First-principles data

At the HSE06 on r²SCAN geometries level, the recoil ejection of F from the surface of Si(100)-(2×1), with one H on each dimer atom, then modified (H replaced by F: 3.4 per nm²) (kick along the outward normal to the F atom, which has 1 F-Si bond to the surface and is outermost, 1.18 nm² cell at 0 K) (remark: the same calculation in r2SCAN missed its lab check on differences between elements' cohesive energies) shows a ΔE for removal of neutral F to infinity (all atoms frozen) of 5.70 eV. According to harmonic transition-state theory on r²SCAN+rVV10//rev-vdW-DF2, the reaction Ni(CH3CH(CH3)NCHCNCH(CH3)CH3)(iPr-dad)* → Ni(iPr-dad)* + CH3CH(CH3)NCHCNCH(CH3)CH3* on Si-terminated NiSi2(111) (iPr-dad: 1,4-diisopropyl-1,4-diazabutadiene) (remark: the same calculation in rev-vdW-DF2 missed its lab check on barriers) has a decadic logarithm of the forward rate coefficient in s⁻¹ at 200 °C of 0.7, a decadic logarithm of the forward rate coefficient in s⁻¹ at 300 °C of 2.8, a decadic logarithm of the forward rate coefficient in s⁻¹ at 400 °C of 4.3 and a log10(k_rev/s⁻¹) at 300 °C, per site at unit coverages of -3.1. At the optB88-vdW//r²SCAN+rVV10 level, the reaction [C2H3O2]* + RuCpEt(CO)2 → [C2H3O2]Ru(C5H5)Et(CO)* + CO (RuCpEt(CO)2 = dicarbonyl(cyclopentadienyl)(ethyl)ruthenium) at a full inhibitor layer of acetic acid (bound by AcOH → C2H3O2* + ½ H2; 7.6 per nm²), less one molecule per cell, on pristine Ru(0001) (A = 1.57 nm² per cell) (remark: not checked against measurements; from a constrained structure, not a true saddle) shows a transition-state energy referenced to the reactants at infinite separation of 2.21 eV and a ΔE‡ (from the adsorbed state) of 2.85 eV. At the transition-state theory on optB88-vdW//r²SCAN+rVV10 level, tetrakis(dimethylamido)hafnium adsorbed on a full inhibitor layer of acetylacetone (enol) (bound by Hacac + OH* → C5H7O2* + H2O; 3.0 per nm²) on hydroxylated (-111) surface of monoclinic ZrO2, with 4.5 bridging OH groups per nm² (cell footprint 1.33 nm², gas pressure set to 10 Pa) (remark: not checked against measurements; with estimated vibrations) shows a common logarithm of the fraction of sites occupied by the intact molecule at equilibrium at 250 °C, disregarding reactions of -8.5. At the r²SCAN+rVV10 level, a C dangling bond (backed by three Si, a C adatom on the hollow site) near the interface of SiO2 on the polar faces of 4H-SiC (model 4) (0.5 Å into the amorphous SiO2 from interface 1, the Si face, (0001), of 4H-SiC against SiO2, total charge 0, reaction: C• + H2 → C-H + H) (remark: one path at one site in one model; the released atom ends up bonded, not free; the same calculation in HSE06 missed its lab check) shows a relative energy of the initial state (zero: separated neutral dangling bond and H2 gas molecule) of -0.06 eV, an ETS relative to neutral DB + H2(g) of 0.37 eV, a ΔEFS vs. DB⁰ + H2(g) of -2.27 eV and an energy of the separated products relative to the separated reactants of 0.04 eV. At the RPBE level, Zn in the core of the Σ13 (320)[001] STGB in FCC Cu (segregant areal density 1.45 nm^-2) (remark: the same calculation in r2SCAN missed its lab check) shows an impurity segregation energy at its preferred segregation site, relative to its preferred site in bulk copper (negative if bound) of -0.16 eV. According to DFT-r2SCAN, an O atom (bonded to 4 Zn; 3.03 Å from the defect) at interstitial H (charge -1; as H on metal; nearest metals Zn at 1.6 Å, Zn at 1.9 Å, Zn at 2.4 Å, Zn at 2.4 Å and Zn at 2.9 Å) in amorphous In-Zn oxide (In:Zn = 1:5) (remark: not checked against measurements; a learned potential made the glass; usually not the lowest form at this charge; without the cell's charged background, about 0.2 eV higher per unit of positive charge; with the core hole its sign may differ) has an initial-state ΔBE(O 1s) vs. the O mean in the defect-free film of 0.06 eV and an initial-state contribution to the O 1s binding energy shift, referenced to the same atom with no defect present of 0.05 eV. At the ωB97M-V//ωB97X-D3(BJ) level, gaseous CoCl2(C2H4)⁺ (quintet, cation of: dichloro(ethylene)cobalt) (remark: the triplet is spin-contaminated, so the true gap may differ much; a ground state's spin is unsure) shows a quintet-to-triplet electronic energy change of -0.06 eV. At the rev-vdW-DF2 level, scission of surface-bound CH3C(C)O into surface-bound CH3CO and a carbon adatom on Ni(111) shows a r‡(C–C), breaking bond of 2.06 Å, a transition-state imaginary-mode wavenumber with immobile slab atoms, sign dropped of 254 cm^-1, a Bader charge on the adsorbate in the transition state (net) of -0.69 e and a ZPVE correction to the forward barrier height of -0.06 eV. According to r²SCAN-D4//ωB97X-D3(BJ), the gas-phase ion-pair formation e⁻ + Rh(C5Me5)(cod) → Rh(cod)⁺ + C5Me5⁻ + e⁻ (cod: 1,5-cyclooctadiene) (remark: not checked against measurements) has a 0 K thermochemical threshold energy of 8.57 eV. According to optB88-vdW//rev-vdW-DF2, Ru(PF3)2 on the Al-terminated (100) surface of RuAl (remark: the same calculation in rev-vdW-DF2 missed its lab check) has an energy of formation from Ru(s), HF(g), PH3(g) and H2(g) of -5.87 eV. According to optB88-vdW//rev-vdW-DF2, Br adatom on Mo(110) precovered with 8.9 C atoms per nm² (in-plane cell area 1.12 nm²) (remark: the same calculation in rev-vdW-DF2 missed its lab check on clean surfaces; the surface itself rearranges; the layer rearranges into a lower form than its reference; the layer has a lower arrangement that the search missed; may include a further rebuilding of the surface) has an adsorption energy (negative values indicate binding) of -4.12 eV and an adsorption energy penalty vs. the clean surface (positive = weaker binding) of -0.11 eV.